DFT results

Q: What does PBE give for Ag2AuBi (space group F-43m)?
A: The volume is 21.2 A^3/atom.

Q: What does rSCAN give for NaLaHf2O6 (space group Fm-3m)?
A: The volume is 13.5 A^3/atom.